Simulation summary

HSE06 (partly with r²SCAN force constants) + T-matrix and Boltzmann transport run on diamond cubic Si (Fd3̄m), thallium on a lattice site, -1 charge state, excluding phonon scattering by free carriers (remark: the same calculation in r2SCAN missed its lab check on dopants that give free carriers) finished: lattice thermal conductivity at 300 K (1e17 defects/cm³) = 171 W/(m K), lattice thermal conductivity at 300 K (1e18 defects/cm³) = 159 W/(m K), lattice thermal conductivity at 300 K (1e19 defects/cm³) = 126 W/(m K), lattice thermal conductivity at 300 K (1e20 defects/cm³) = 60.6 W/(m K)
r²SCAN + T-matrix and Boltzmann transport run on GaInO₄Zn (R3m), substitutional niobium on the indium site, ordered structure, charge state +2, phonon-carrier scattering neglected, directionally averaged (remark: this method missed its lab check on dopants that give free carriers; the defect's scattering is probably a little low; the change in the bonds probably reaches beyond the atoms calculated; the real, disordered material conducts heat much less well) finished: lattice thermal conductivity at 300 K (1e17 defects/cm³) = 24.8 W/(m K), lattice thermal conductivity at 300 K (1e18 defects/cm³) = 24.7 W/(m K), lattice thermal conductivity at 300 K (1e19 defects/cm³) = 24.0 W/(m K), lattice thermal conductivity at 300 K (1e20 defects/cm³) = 20.4 W/(m K), lattice thermal conductivity at 300 K (1e21 defects/cm³) = 12.7 W/(m K)
HSE06 (partly with r²SCAN force constants) + T-matrix and Boltzmann transport run on BN (F-43m), Zn on B's site, charge +1, 2 unpaired electrons, no free-carrier scattering (remark: the same calculation in r2SCAN missed its lab check on dopants that give free carriers; the defect's scattering is probably a little low; leaves out scattering by the defect's spin or reorientation; rough, as its spin state depends on the k-points) finished: lattice thermal conductivity at 300 K (1e17 defects/cm³) = 899 W/(m K), lattice thermal conductivity at 300 K (1e18 defects/cm³) = 856 W/(m K), lattice thermal conductivity at 300 K (1e19 defects/cm³) = 677 W/(m K), lattice thermal conductivity at 300 K (1e20 defects/cm³) = 327 W/(m K), lattice thermal conductivity at 300 K (1e21 defects/cm³) = 97.6 W/(m K)
HSE06 (partly with r²SCAN force constants) + T-matrix and Boltzmann transport run on β-N₄Si₃, substitutional manganese on the silicon site, defect charge -2, spin moment 5 μB, concentration 1·10²⁰ cm⁻³, neglecting scattering by free electrons and holes (remark: the same calculation in r2SCAN missed its lab check on dopants that give free carriers; the defect's scattering is probably a little low; leaves out scattering by the defect's spin or reorientation; may not be converged in the phonon mesh; this method makes the pure crystal's conductivity far too high) finished: lattice thermal conductivity at 300 K (perpendicular to c) = 59.2 W/(m K), lattice thermal conductivity at 300 K (along c) = 103 W/(m K)
PBEsol (partly with r²SCAN force constants) + T-matrix and Boltzmann transport run on MgO (Fm3̄m), fluorine in an interstitial position, q = -1, defect density 1×10²⁰ cm⁻³, without phonon-carrier scattering (remark: the same calculation in r2SCAN missed its lab check on dopants that give free carriers; the defect's scattering is probably a little low; may not be converged in the phonon mesh) finished: lattice thermal conductivity at 300 K (with only the defect's force-constant change, as if it had no mass) = 34.9 W/(m K)
r²SCAN + T-matrix and Boltzmann transport run on cubic diamond (C), manganese on a lattice site, -1 charge state, excluding phonon scattering by free carriers (remark: this method missed its lab check on dopants that give free carriers) finished: lattice thermal conductivity at 300 K (1e17 defects/cm³) = 2320 W/(m K), lattice thermal conductivity at 300 K (1e18 defects/cm³) = 2170 W/(m K), lattice thermal conductivity at 300 K (1e19 defects/cm³) = 1520 W/(m K), lattice thermal conductivity at 300 K (1e20 defects/cm³) = 606 W/(m K)
PBEsol (partly with r²SCAN force constants) + T-matrix and Boltzmann transport run on zinc-blende GaAs (F-43m), Ge on Ga's site, charge +1, no free-carrier scattering, 1e20 defects/cm³ (remark: the same calculation in r2SCAN missed its lab check on dopants that give free carriers) finished: lattice thermal conductivity at 300 K (with only the defect's mass change) = 35.9 W/(m K)
r²SCAN + T-matrix and Boltzmann transport run on wurtzite AlN (P63mc), Zr on Al's site, charge +1, no free-carrier scattering, averaged over directions (remark: this method missed its lab check on dopants that give free carriers; the defect's scattering is probably a little low) finished: lattice thermal conductivity at 300 K (1e17 defects/cm³) = 343 W/(m K), lattice thermal conductivity at 300 K (1e18 defects/cm³) = 331 W/(m K), lattice thermal conductivity at 300 K (1e19 defects/cm³) = 269 W/(m K), lattice thermal conductivity at 300 K (1e20 defects/cm³) = 141 W/(m K), lattice thermal conductivity at 300 K (1e21 defects/cm³) = 45.0 W/(m K)
HSE06 (partly with r²SCAN force constants) + T-matrix and Boltzmann transport run on 4H-CSi, sodium in an interstitial position, 4H, q = +1, without phonon-carrier scattering, n_def = 1×10²⁰ cm⁻³ (remark: the same calculation in r2SCAN missed its lab check on dopants that give free carriers; the defect's scattering is probably a little low; from a small supercell, whose images affect the defect strongly) finished: lattice thermal conductivity at 300 K (perpendicular to c) = 331 W/(m K), lattice thermal conductivity at 300 K (along c) = 283 W/(m K)
PBEsol (partly with r²SCAN force constants) + T-matrix and Boltzmann transport run on bromellite (BeO), substitutional hydrogen on the oxygen site, q = -1, H relaxed off-site to a vacancy–interstitial-like geometry, no electron–phonon scattering, defect density 1e20 cm⁻³, isotropic average (remark: the same calculation in r2SCAN missed its lab check on dopants that give free carriers) finished: lattice thermal conductivity at 300 K (with only the defect's mass change) = 296 W/(m K)
HSE06 (partly with r²SCAN force constants) + T-matrix and Boltzmann transport run on β-Ga₂O₃ (C2/m), substitutional titanium on the gallium site, 1×10²⁰ defects per cm³ on octahedral gallium sites, each of charge +1, ignoring scattering by free electrons and holes, mean over crystal directions (remark: the same calculation in r2SCAN missed its lab check on dopants that give free carriers; the change in the bonds probably reaches beyond the atoms calculated) finished: lattice thermal conductivity at 300 K (with only the defect's mass change) = 16.1 W/(m K)
PBEsol (partly with r²SCAN force constants) + T-matrix and Boltzmann transport run on α-Al₂O₃, hydrogen in an interstitial position, q = -1, defect density 1×10²⁰ cm⁻³, without phonon-carrier scattering (remark: the same calculation in r2SCAN missed its lab check on dopants that give free carriers; the defect's scattering is probably a little low) finished: lattice thermal conductivity at 300 K (perpendicular to c) = 31.6 W/(m K), lattice thermal conductivity at 300 K (along c) = 32.3 W/(m K)